At the r2SCAN level, an In atom (bonded to 6 O at 2.09 to 2.40 Å) in amorphous In-Zn mixed oxide with a molar In-to-Zn ratio of 5:1 (pristine structure from quench run 5) (remark: such values missed their lab check, which had only other elements; a learned potential made the glass) shows a quadrupole coupling C_Q of ¹¹⁵In of -212 MHz and a field-gradient asymmetry η of 0.54.